Computed values

HSE06 gives the (100) surface of NbIr2Cu (I4/mmm) (7.9 Å film) an electronic density of states near the Fermi level (within about 0.2 eV) of 0.558 states/eV per atom.